Simulation summary

Task: estimate the r2SCAN result for ReNa$_{2}$F$_{6}$ (P4$_{2}$/mnm).
Answer: nearest neighbours (Re–F) 1.96 Å and nearest neighbours (Na–F) 2.25 Å

Q: What does r2SCAN+U give for NiP$_{2}$TeO$_{8}$ (P-1)?
A: The sizes of spin moments (with spin-orbit coupling, Ni) is 1.68 μB.

Q: What does r2SCAN give for CaPt2Si2 (I4/mmm)?
A: The volume is 17.4 Å³/atom.

Task: estimate the r2SCAN result for MgKH$_{2}$F (P4/mmm).
Answer: mean Bader basin volume (K) 18.1 Å³, mean Bader basin volume (Mg) 5.4 Å³, mean Bader basin volume (H) 12.5 Å³ and mean Bader basin volume (F) 14.8 Å³

Q: What does r2SCAN give for Zn$_{2}$LiCsH$_{6}$ (C2/c)?
A: The hole mass (at 2° from the normal to the ab plane) is 1.0 m_e, the hole mass (along b) is 1.2 m_e and the hole mass (at 2° from a) is 5.9 m_e.

Q: What does r2SCAN give for Au$_{2}$Sc$_{5}$Sb (I4/mcm)?
A: The colour CIELAB (L*) is 73, the colour CIELAB (a*) is 1, the colour CIELAB (b*) is 11 and the colour CIELAB (C*) is 11.

Q: What does HSE06 give for FeCu$_{3}$Na$_{4}$O$_{8}$ (R-3m)?
A: The calculated band gap is 2.02 eV.

Q: What does r2SCAN give for Zr4Ir3 (R-3m)?
A: The absorption of a small sphere in water (400 to 700 nm) is 14 μm²/μm³ and the absorption of a small sphere in water (700 to 1350 nm) is 5.7 μm²/μm³.

Task: estimate the r2SCAN+U result for FeMgP$_{2}$O$_{7}$ (P-1).
Answer: magnetic moment 0.00 μB/atom

Task: estimate the r2SCAN+rVV10 result for Pd2SnTe3 (P-3m1).
Answer: resistivity times mean free path along worst axis 18.2 ×10⁻¹⁶ Ω m²

Q: What does r2SCAN give for Rh$_{5}$FeMn$_{4}$ (P4/mmm)?
A: The states at the Fermi level is 0.63 per eV per atom.

Task: estimate the r2SCAN result for Ga$_{3}$KCs$_{2}$F$_{12}$ (R-3m).
Answer: electrons per atom (filled shells, Ga 4p) 0.6, band centre from the valence band top (filled shells, Ga 4p) -3.02 eV, electrons per atom (filled shells, F 2p) 5.7 and band centre from the valence band top (filled shells, F 2p) -1.31 eV